{"formula": "bare C54-TiSi2(001)", "case": "Cl atom (bonded to Ti of the surface; one of 2 alike) of reacted SnCl4 (split into Cl2Sn (on Si and Ti) and 2 × Cl (on Ti)), coverage 0.64 per nm²", "xc": "r²SCAN+rVV10", "remark": "the thin slab distorts; the surface is metastable, as it has a lower form; other products may be lower", "r(Cl_ads–Ti_surf) [angstrom]": 2.26, "height z (z = 0 at the top heavy atom of the adsorbate-free surface) [angstrom]": 2.3}